Computed values

* cubic Bi1 La1 Ni1 (F-43m), (110) surface plane, slab thickness = 4.7 Å: HSEsol calculated smallest direct gap 1.035 eV
* cubic Cu1 Se1 Te1 (P213): BLYP DOS near EF (about ±0.4 eV) 0.626 states/eV per atom